Calculated properties

Calculations on AlH2Cl adsorbed on Al-terminated RuAl(100) with detailed balance with unit sticking on r2SCAN+rVV10//rev-vdW-DF2 (remark: the same calculation in rev-vdW-DF2 missed its lab check on binding energies) yield a log10 of the desorption rate constant in s⁻¹ (200 °C) of -10.5, a log10 of the desorption rate constant in s⁻¹ (300 °C) of -5.6 and a log10 of the desorption rate constant in s⁻¹ (400 °C) of -2.3.
Calculations on CoCp2 adsorbed on Co(0001) with detailed balance with unit sticking on rev-vdW-DF2 (remark: this method missed its lab check on binding energies) yield a log10 of the desorption rate constant in s⁻¹ (200 °C) of 3.6, a log10 of the desorption rate constant in s⁻¹ (300 °C) of 5.9 and a log10 of the desorption rate constant in s⁻¹ (400 °C) of 7.6.
Calculations on Al(C₂H₅)₂I(ads) on Al₃Ti(110) with Al termination with detailed balance with unit sticking on rev-vdW-DF2 (remark: this method missed its lab check on binding energies; some starts fell apart, so it may be short-lived) yield a log10 of the desorption rate constant in s⁻¹ (200 °C) of 3.9, a log10 of the desorption rate constant in s⁻¹ (300 °C) of 6.3 and a log10 of the desorption rate constant in s⁻¹ (400 °C) of 8.0.
Calculations on CH₃CHCH₂ adsorbed on the Al/Co termination of CoAl(110) with detailed balance with unit sticking on rev-vdW-DF2 (remark: this method missed its lab check on binding energies) yield a log10 of the desorption rate constant in s⁻¹ (200 °C) of 3.3, a log10 of the desorption rate constant in s⁻¹ (300 °C) of 5.8 and a log10 of the desorption rate constant in s⁻¹ (400 °C) of 7.6.
Calculations on AlH₂(N(CH₃)₂)* on mixed Al/Sc-terminated Al₃Sc(111) with detailed balance with unit sticking on optB88-vdW//rev-vdW-DF2 (remark: the same calculation in rev-vdW-DF2 missed its lab check on binding energies) yield a log10 of the desorption rate constant in s⁻¹ (200 °C) of -3.3, a log10 of the desorption rate constant in s⁻¹ (300 °C) of 0.4 and a log10 of the desorption rate constant in s⁻¹ (400 °C) of 2.9.
Calculations on Al(CH₃)Cl₂ on the (111) surface of nickel with detailed balance with unit sticking on rev-vdW-DF2 (remark: this method missed its lab check on binding energies; a bond is so stretched that an adsorbate may be little more than its pieces; some starts fell apart, so it may be short-lived) yield a log10 of the desorption rate constant in s⁻¹ (200 °C) of -1.7, a log10 of the desorption rate constant in s⁻¹ (300 °C) of 1.5 and a log10 of the desorption rate constant in s⁻¹ (400 °C) of 3.7.
Calculations on Al(CH₃)I₂ on the (111) surface of copper with detailed balance with unit sticking on r2SCAN+rVV10//rev-vdW-DF2 (remark: the same calculation in rev-vdW-DF2 missed its lab check on binding energies) yield a log10 of the desorption rate constant in s⁻¹ (200 °C) of -11.5, a log10 of the desorption rate constant in s⁻¹ (300 °C) of -6.6 and a log10 of the desorption rate constant in s⁻¹ (400 °C) of -3.2.
Calculations on HI adsorbed on Al/Ir-terminated IrAl(110) with detailed balance with unit sticking on r2SCAN+rVV10//rev-vdW-DF2 (remark: the same calculation in rev-vdW-DF2 missed its lab check on binding energies) yield a log10 of the desorption rate constant in s⁻¹ (200 °C) of 7.3, a log10 of the desorption rate constant in s⁻¹ (300 °C) of 8.6 and a log10 of the desorption rate constant in s⁻¹ (400 °C) of 9.4.
With detailed balance with unit sticking on r2SCAN+rVV10//rev-vdW-DF2, we obtain for Al(CH3CH(CH2)CH3)2Cl adsorbed on Al/Ni-terminated NiAl(110) (remark: the same calculation in rev-vdW-DF2 missed its lab check on binding energies) a log10 of the desorption rate constant in s⁻¹ (200 °C) of 1.2, a log10 of the desorption rate constant in s⁻¹ (300 °C) of 4.2 and a log10 of the desorption rate constant in s⁻¹ (400 °C) of 6.3.
With detailed balance with unit sticking on optB88-vdW//rev-vdW-DF2, we obtain for CH₃CH₂CH₂N(CH₃)CH₃ adsorbed on the Ni/Si termination of NiSi(111) (remark: the same calculation in rev-vdW-DF2 missed its lab check on binding energies) a log10 of the desorption rate constant in s⁻¹ (200 °C) of 3.2, a log10 of the desorption rate constant in s⁻¹ (300 °C) of 5.7 and a log10 of the desorption rate constant in s⁻¹ (400 °C) of 7.5.
With detailed balance with unit sticking on optB88-vdW//rev-vdW-DF2, we obtain for iPr-dad adsorbed on Si-terminated NiSi2(111) (iPr-dad: 1,4-diisopropyl-1,4-diazabutadiene) (remark: the same calculation in rev-vdW-DF2 missed its lab check on binding energies) a log10 of the desorption rate constant in s⁻¹ (200 °C) of -10.0, a log10 of the desorption rate constant in s⁻¹ (300 °C) of -5.0 and a log10 of the desorption rate constant in s⁻¹ (400 °C) of -1.4.
Calculations on Ru(tmm)(CO)3 adsorbed on Ru/Si-terminated CsCl-type RuSi(110) (tmm: trimethylenemethane) with detailed balance with unit sticking on r2SCAN+rVV10//rev-vdW-DF2 (remark: the same calculation in rev-vdW-DF2 missed its lab check on binding energies) yield a log10 of the desorption rate constant in s⁻¹ (200 °C) of 10.6, a log10 of the desorption rate constant in s⁻¹ (300 °C) of 11.5 and a log10 of the desorption rate constant in s⁻¹ (400 °C) of 12.2.
With detailed balance with unit sticking on r2SCAN+rVV10//rev-vdW-DF2, we obtain for CH₃NHCH₂CH₂N(CH₃)CH₃(ads) on CoSi₂(111) with Si termination (remark: the same calculation in rev-vdW-DF2 missed its lab check on binding energies) a log10 of the desorption rate constant in s⁻¹ (200 °C) of -0.8, a log10 of the desorption rate constant in s⁻¹ (300 °C) of 2.8 and a log10 of the desorption rate constant in s⁻¹ (400 °C) of 5.2.
With detailed balance with unit sticking on RPBE//rev-vdW-DF2, we obtain for Al(CH₃)₂Cl on Al-terminated θ-CuAl₂(001) (remark: the same calculation in rev-vdW-DF2 missed its lab check on binding energies) a log10 of the desorption rate constant in s⁻¹ (200 °C) of 11.8, a log10 of the desorption rate constant in s⁻¹ (300 °C) of 12.7 and a log10 of the desorption rate constant in s⁻¹ (400 °C) of 13.2.
With detailed balance with unit sticking on RPBE//rev-vdW-DF2, we obtain for AlF adsorbed on Rh(111) (remark: the same calculation in rev-vdW-DF2 missed its lab check on binding energies) a log10 of the desorption rate constant in s⁻¹ (200 °C) of -13.1, a log10 of the desorption rate constant in s⁻¹ (300 °C) of -8.1 and a log10 of the desorption rate constant in s⁻¹ (400 °C) of -4.6.
With detailed balance with unit sticking on optB88-vdW//rev-vdW-DF2, we obtain for cyclic CH₂CH₂CH₂CH₂CHCH adsorbed on the Mo(110) surface (remark: the same calculation in rev-vdW-DF2 missed its lab check on binding energies) a log10 of the desorption rate constant in s⁻¹ (200 °C) of 0.0, a log10 of the desorption rate constant in s⁻¹ (300 °C) of 3.1 and a log10 of the desorption rate constant in s⁻¹ (400 °C) of 5.2.
Calculations on Zn(Me-amd)(C2H5) adsorbed on Ir(111) (Me-amd: N,N'-dimethylacetamidinate) with detailed balance with unit sticking on r2SCAN+rVV10//rev-vdW-DF2 (remark: the same calculation in rev-vdW-DF2 missed its lab check on binding energies) yield a log10 of the desorption rate constant in s⁻¹ (200 °C) of -16.1, a log10 of the desorption rate constant in s⁻¹ (300 °C) of -9.5 and a log10 of the desorption rate constant in s⁻¹ (400 °C) of -4.9.
Calculations on AlH2(CH3CH(CH3)O) adsorbed on Al-terminated γ-TiAl(110) with detailed balance with unit sticking on RPBE//rev-vdW-DF2 (remark: the same calculation in rev-vdW-DF2 missed its lab check on binding energies; some starts fell apart, so it may be short-lived) yield a log10 of the desorption rate constant in s⁻¹ (200 °C) of 2.0, a log10 of the desorption rate constant in s⁻¹ (300 °C) of 4.8 and a log10 of the desorption rate constant in s⁻¹ (400 °C) of 6.8.
Calculations on CO₂(ads) on Mo₃Si(110) with Si termination with detailed balance with unit sticking on optB88-vdW//rev-vdW-DF2 (remark: the same calculation in rev-vdW-DF2 missed its lab check on binding energies) yield a log10 of the desorption rate constant in s⁻¹ (200 °C) of 12.0, a log10 of the desorption rate constant in s⁻¹ (300 °C) of 12.8 and a log10 of the desorption rate constant in s⁻¹ (400 °C) of 13.3.
Calculations on SiHF3 adsorbed on Mo/Si-terminated tetragonal MoSi2(110) with detailed balance with unit sticking on rev-vdW-DF2 (remark: this method missed its lab check on binding energies) yield a log10 of the desorption rate constant in s⁻¹ (200 °C) of 4.7, a log10 of the desorption rate constant in s⁻¹ (300 °C) of 6.7 and a log10 of the desorption rate constant in s⁻¹ (400 °C) of 8.0.
With detailed balance with unit sticking on RPBE//rev-vdW-DF2, we obtain for NHNH adsorbed on Ru(10-11) (remark: the same calculation in rev-vdW-DF2 missed its lab check on binding energies) a log10 of the desorption rate constant in s⁻¹ (200 °C) of -7.0, a log10 of the desorption rate constant in s⁻¹ (300 °C) of -2.7 and a log10 of the desorption rate constant in s⁻¹ (400 °C) of 0.3.
With detailed balance with unit sticking on r2SCAN+rVV10//rev-vdW-DF2, we obtain for CH₃OH(ads) on NbSi₂(101̄2) with Si termination (remark: the same calculation in rev-vdW-DF2 missed its lab check on binding energies) a log10 of the desorption rate constant in s⁻¹ (200 °C) of 9.6, a log10 of the desorption rate constant in s⁻¹ (300 °C) of 10.6 and a log10 of the desorption rate constant in s⁻¹ (400 °C) of 11.4.
With detailed balance with unit sticking on r2SCAN+rVV10//rev-vdW-DF2, we obtain for C₂H₄(ads) on Mo₅Si₃(110) with Si termination (remark: the same calculation in rev-vdW-DF2 missed its lab check on binding energies) a log10 of the desorption rate constant in s⁻¹ (200 °C) of 0.2, a log10 of the desorption rate constant in s⁻¹ (300 °C) of 3.0 and a log10 of the desorption rate constant in s⁻¹ (400 °C) of 5.0.
With detailed balance with unit sticking on optB88-vdW//rev-vdW-DF2, we obtain for cyclo[CH(SiH3)CHCHCHCH] adsorbed on Si-terminated C54-TiSi2(111) (remark: the same calculation in rev-vdW-DF2 missed its lab check on binding energies; some starts fell apart, so it may be short-lived) a log10 of the desorption rate constant in s⁻¹ (200 °C) of 10.5, a log10 of the desorption rate constant in s⁻¹ (300 °C) of 11.6 and a log10 of the desorption rate constant in s⁻¹ (400 °C) of 12.3.
Calculations on Ti(N(CH3)2)4 adsorbed on Si-terminated TiSi(210) (axes b < c < a) with detailed balance with unit sticking on rev-vdW-DF2 (remark: this method missed its lab check on binding energies; some starts fell apart, so it may be short-lived) yield a log10 of the desorption rate constant in s⁻¹ (200 °C) of 3.0, a log10 of the desorption rate constant in s⁻¹ (300 °C) of 6.3 and a log10 of the desorption rate constant in s⁻¹ (400 °C) of 8.5.
With detailed balance with unit sticking on RPBE//rev-vdW-DF2, we obtain for PtO₂ on the (111) surface of platinum (remark: the same calculation in rev-vdW-DF2 missed its lab check on binding energies) a log10 of the desorption rate constant in s⁻¹ (200 °C) of -1.0, a log10 of the desorption rate constant in s⁻¹ (300 °C) of 2.1 and a log10 of the desorption rate constant in s⁻¹ (400 °C) of 4.3.
Calculations on CH₃CH(CH₃)OH adsorbed on the N/Ti termination of TiN(100) with detailed balance with unit sticking on optB88-vdW//rev-vdW-DF2 (remark: the same calculation in rev-vdW-DF2 missed its lab check on binding energies) yield a log10 of the desorption rate constant in s⁻¹ (200 °C) of 7.7, a log10 of the desorption rate constant in s⁻¹ (300 °C) of 9.2 and a log10 of the desorption rate constant in s⁻¹ (400 °C) of 10.2.
Calculations on WF3 adsorbed on Si-terminated tetragonal WSi2(112) with detailed balance with unit sticking on optB88-vdW//rev-vdW-DF2 (remark: the same calculation in rev-vdW-DF2 missed its lab check on binding energies; some starts fell apart, so it may be short-lived) yield a log10 of the desorption rate constant in s⁻¹ (200 °C) of -22.4, a log10 of the desorption rate constant in s⁻¹ (300 °C) of -15.4 and a log10 of the desorption rate constant in s⁻¹ (400 °C) of -10.4.
With detailed balance with unit sticking on RPBE//rev-vdW-DF2, we obtain for O2 adsorbed on Al/Rh-terminated RhAl(110) (remark: the same calculation in rev-vdW-DF2 missed its lab check on binding energies; some starts fell apart, so it may be short-lived) a log10 of the desorption rate constant in s⁻¹ (200 °C) of 9.6, a log10 of the desorption rate constant in s⁻¹ (300 °C) of 10.7 and a log10 of the desorption rate constant in s⁻¹ (400 °C) of 11.6.
With detailed balance with unit sticking on rev-vdW-DF2, we obtain for C2H4 adsorbed on W(110) (remark: this method missed its lab check on binding energies) a log10 of the desorption rate constant in s⁻¹ (200 °C) of -3.1, a log10 of the desorption rate constant in s⁻¹ (300 °C) of 0.4 and a log10 of the desorption rate constant in s⁻¹ (400 °C) of 2.8.
Calculations on iPr-dad adsorbed on Ni-terminated δ-Ni2Si(100) (axes b < a < c) (iPr-dad: 1,4-diisopropyl-1,4-diazabutadiene) with detailed balance with unit sticking on optB88-vdW//rev-vdW-DF2 (remark: the same calculation in rev-vdW-DF2 missed its lab check on binding energies) yield a log10 of the desorption rate constant in s⁻¹ (200 °C) of -7.4, a log10 of the desorption rate constant in s⁻¹ (300 °C) of -2.7 and a log10 of the desorption rate constant in s⁻¹ (400 °C) of 0.6.
With detailed balance with unit sticking on optB88-vdW//rev-vdW-DF2, we obtain for a C₂H₄ surface species on ScSi(010) with Sc and Si in the topmost layer (axis lengths c < a < b) (remark: the same calculation in rev-vdW-DF2 missed its lab check on binding energies) a log10 of the desorption rate constant in s⁻¹ (200 °C) of 5.9, a log10 of the desorption rate constant in s⁻¹ (300 °C) of 7.7 and a log10 of the desorption rate constant in s⁻¹ (400 °C) of 8.9.